First-principles data

Within TPSS, KLaTi2O6 (P4/mmm) (+1.2% shear strain between [100] and [001]) (remark: doubtful) is found to have a hole eff. mass (directional harmonic avg.) of 1.365 mₑ.
ordered Ga₀.₅Al₀.₅N (Cm) (biaxial ε∥ = -3.6%, (100) plane) was studied in GGA-PBE, where its hole eff. mass (directional harmonic avg.) equals 0.654 mₑ, its strain energy Es equals 41.42 meV atom⁻¹ and its average in-plane stress (tensile positive) equals -17.40 GPa.
TiSiO₄ (Pmma) was studied in GGA-PBEsol (remark: doubtful), where its hole eff. mass (directional harmonic avg.) equals 1.273 mₑ.
Within GGA-PBE, WGa₃Sc₃O₁₂ (R3) (keeping the In₃Ga₃WO₁₂ lattice) is found to have a hole eff. mass (directional harmonic avg.) of 2.438 mₑ.
ordered Cd₀.₂₅Zn₀.₇₅S (Amm2) was studied in GGA-PBEsol, where its hole eff. mass (directional harmonic avg.) equals 0.427 mₑ.
Be₃HgCdSe₅ (Imm2) ([100] axis strained uniaxially by -1.2%) was studied in GGA-PBE, where its hole eff. mass (directional harmonic avg.) equals 0.301 mₑ, its strain energy Es equals 0.807 meV atom⁻¹ and its σ (uniaxial, tension positive) equals -0.994 GPa.
Within PBE+D3(BJ), ordered W₀.₅Mo₀.₅S₂ (P6̄m2) (biaxial ε∥ = +2.4%, (0001) plane) is found to have a hole eff. mass (directional harmonic avg.) of 0.591 mₑ, a strain energy Es of 16.99 meV atom⁻¹ and an average in-plane stress (tensile positive) of 6.460 GPa.
HfSnPb₂O₆ (R3m) (uniaxially strained by -4.5% along [112̄0], zero transverse strain) was studied in GGA-PBEsol, where its hole eff. mass (directional harmonic avg.) equals 0.779 mₑ.
Within r²SCAN, Mg₃S₂Te (P3m1) is found to have a hole eff. mass (directional harmonic avg.) of 0.486 mₑ, a Voigt–Reuss–Hill shear modulus of 18.03 GPa, a polycrystalline Young's modulus (Hill) of 48.23 GPa, a C11 of 79.75 GPa and a C12 of 36.08 GPa.
K2Li2Ta3NbO12 (R3) was studied in GGA-PBEsol (remark: doubtful), where its hole eff. mass (directional harmonic avg.) equals 1.965 mₑ.
Within LDA, SrPbTi2O6 (P4/mmm) (-2% biaxial strain in the (001) plane) is found to have a hole eff. mass (directional harmonic avg.) of 0.717 mₑ, a strain energy Es of 13.23 meV atom⁻¹ and an average in-plane stress (tensile positive) of -9.175 GPa.
Within MS2, SnSiGe2O8 (P-1) (+1% biaxial strain in the (001) plane, other dimensions held) is found to have a hole eff. mass (directional harmonic avg.) of 1.400 mₑ, a strain energy Es of 3.207 meV atom⁻¹ and an average in-plane stress (tensile positive) of 5.176 GPa.
GaAlPSb (Pmm2) was studied in PBE+D3 (remark: doubtful: the gap is so narrow that the bands may be inverted), where its hole eff. mass (directional harmonic avg.) equals 0.140 mₑ.
Within GGA-PBEsol, cubic TiPbO₃ (Pm3̄m) is found to have a hole eff. mass (directional harmonic avg.) of 0.410 mₑ.
brownmillerite In₂Sr₂O₅ (uniaxially strained by +1.6% along [100], zero transverse strain) was studied in r²SCAN (remark: doubtful), where its hole eff. mass (directional harmonic avg.) equals 0.738 mₑ.
ordered Zr₀.₂₅Ti₀.₇₅O₂ (C222) was studied in WC (remark: doubtful), where its hole eff. mass (directional harmonic avg.) equals 2.573 mₑ.
SnSiO4 (I41md) (+2.4% biaxial strain in the (001) plane, other dimensions held) was studied in r²SCAN, where its hole eff. mass (directional harmonic avg.) equals 1.534 mₑ, its strain energy Es equals 13.80 meV atom⁻¹ and its average in-plane stress (tensile positive) equals 9.085 GPa.
Pb6SeTe5 (C2/m) (-1.2% biaxial strain in the (100) plane) was studied in GGA-PBEsol, where its hole eff. mass (directional harmonic avg.) equals 0.119 mₑ.
PbZnO2 (P4mm) was studied in mBJ (remark: doubtful), where its hole eff. mass (directional harmonic avg.) equals 0.942 mₑ.
ordered Sn₀.₂Si₀.₈C (R3m) (biaxial ε∥ = +0.75%, (101̄0) plane) was studied in GGA-PBEsol, where its hole eff. mass (directional harmonic avg.) equals 0.593 mₑ, its strain energy Es equals 1.868 meV atom⁻¹ and its average in-plane stress (tensile positive) equals 3.544 GPa.
Within r²SCAN, rock-salt AgBr (Fm-3m) (+1% biaxial strain in the (111) plane) (remark: doubtful) is found to have a hole eff. mass (directional harmonic avg.) of 0.580 mₑ. In the lab, unstrained AgBr (Fm-3m) shows a hole mass of 1.11 m_e (weighted average).
ordered GaP₀.₅As₀.₅ (P4̄m2) (biaxial ε∥ = -0.5%, (100) plane) was studied in PW91, where its hole eff. mass (directional harmonic avg.) equals 0.118 mₑ, its strain energy Es equals 0.561 meV atom⁻¹ and its average in-plane stress (tensile positive) equals -0.798 GPa.
Within rev-vdW-DF2, CsGeFI₂ (P4/mmm) is found to have a hole eff. mass (directional harmonic avg.) of 0.093 mₑ.
Within PBE+D3(BJ), ordered GaTe₀.₂₅Se₀.₇₅ (P3m1) is found to have a hole eff. mass (directional harmonic avg.) of 0.152 mₑ.